Calculated properties

[r²SCAN+rVV10] aluminum zirconium nitride (Al2ZrN2) [No. 166], in the Sc2ZrN2 lattice: density of states within about 0.2 eV of the Fermi energy = 0.195 states/eV per atom
[rev-vdW-DF2] indium bismuth oxide (InBiO2) [No. 194]: density of states within about 0.2 eV of the Fermi energy = 0.145 states/eV per atom
[r2SCAN] intermetallic BaAu2Ni [No. 166]: density of states within about 0.2 eV of the Fermi energy = 0.650 states/eV per atom, Fermi velocity averaged over the Fermi surface = 4.182 10⁵ m/s, directionally averaged bare plasma frequency = 4.438 eV, Drude ħω_p (ab-plane component) = 5.248 eV, intraband plasma energy for polarisation parallel to the c axis = 1.999 eV, orientation-averaged ρλ product = 14.29 10⁻¹⁶ Ω m²
[r2SCAN] rubidium radium fluoride (RbRaF6) [No. 200]: density of states within about 0.2 eV of the Fermi energy = 1.355 states/eV per atom
[r2SCAN] lanthanum nickel phosphide (LaNi2P2) [No. 139], under biaxial strain of +2% in the (001) plane: density of states within about 0.2 eV of the Fermi energy = 0.386 states/eV per atom, directionally averaged bare plasma frequency = 4.123 eV, Drude ħω_p (ab-plane component) = 3.939 eV, intraband plasma energy for polarisation parallel to the c axis = 4.467 eV, orientation-averaged ρλ product = 15.26 10⁻¹⁶ Ω m², (ρλ)_ab = 16.90 10⁻¹⁶ Ω m²
[HSE06] Nb4CSb2P [No. 164]: density of states within about 0.2 eV of the Fermi energy = 0.400 states/eV per atom
[PBEsol] intermetallic ZnCo3Al2 [No. 123], in the MgCo3Al2 lattice: density of states within about 0.2 eV of the Fermi energy = 0.421 states/eV per atom, directionally averaged bare plasma frequency = 3.764 eV, Drude ħω_p (ab-plane component) = 3.983 eV, intraband plasma energy for polarisation parallel to the c axis = 3.283 eV, orientation-averaged ρλ product = 15.50 10⁻¹⁶ Ω m², (ρλ)_ab = 13.69 10⁻¹⁶ Ω m²
[LDA] intermetallic Mo2Ru3Ag2Rh [No. 38], in the Mo2Ru3Ir2Rh lattice: density of states within about 0.2 eV of the Fermi energy = 0.698 states/eV per atom
[PBEsol] HfTa2CN2 [No. 107]: density of states within about 0.2 eV of the Fermi energy = 0.290 states/eV per atom, G_VRH = 166.1 GPa, VRH Young's modulus = 422.9 GPa, elastic modulus C11 = 557.8 GPa, elastic modulus C12 = 308.9 GPa, elastic modulus C13 = 133.4 GPa
[BEEF-vdW] cobalt platinum silicide (CoPtSi4) [No. 123]: density of states within about 0.2 eV of the Fermi energy = 0.222 states/eV per atom, G_VRH = 46.92 GPa, VRH Young's modulus = 128.0 GPa, elastic modulus C11 = 233.4 GPa, elastic modulus C12 = 88.38 GPa, elastic modulus C13 = 139.3 GPa
[HSE12s] CaYSeS [R3m]: density of states within about 0.2 eV of the Fermi energy = 0.316 states/eV per atom, Fermi velocity averaged over the Fermi surface = 6.731 10⁵ m/s
[HSE12s] intermetallic WRuCu2 [No. 119]: density of states within about 0.2 eV of the Fermi energy = 0.324 states/eV per atom, Fermi velocity averaged over the Fermi surface = 3.932 10⁵ m/s
[PBEsol] iridium carbide (Ir2C) [No. 58]: density of states within about 0.2 eV of the Fermi energy = 0.488 states/eV per atom
[HSE06] titanium gallium carbide (Ti6Ga2C) [No. 123], under uniaxial strain of +2% in the [001] direction, other dimensions fixed: density of states within about 0.2 eV of the Fermi energy = 0.647 states/eV per atom, E(ε) − E(0) = 3.900 meV atom⁻¹, σ_uniaxial (tensile > 0) = 4.096 GPa
[r²SCAN+rVV10] AuZn3 [Pm-3m]: density of states within about 0.2 eV of the Fermi energy = 0.227 states/eV per atom, Fermi velocity averaged over the Fermi surface = 13.96 10⁵ m/s
[r²SCAN+rVV10] Ta2MoSe4Te2 [No. 156], -2.4% uniaxial deformation along [11-20]: density of states within about 0.2 eV of the Fermi energy = 0.608 states/eV per atom, E(ε) − E(0) = 6.003 meV atom⁻¹, σ_uniaxial (tensile > 0) = -3.381 GPa